Simulation summary

compound	space group	system	method	remark	change in the work of rigid separation from the pure host value, per arsenic atom [eV]	rigid-block cohesive strength estimated at the separation of maximum traction in r2SCAN [GPa]	relative change in maximum cleavage stress with respect to the pristine crystal, estimated at the separation where the r²SCAN traction peaks [%]
cubic Ir	Fm3̄m, no. 225	cleavage fracture on a (111) plane decorated with As_Ir substitutional defects, arsenic sheet concentration 3.91/nm², equivalent to 1 in every 4 primitive planar cells, neutral supercell, split at an interlayer distance of 2.22 Å	RPBE on rescaled r²SCAN geometries	not checked against measurements	-1.32	29.3	-21.4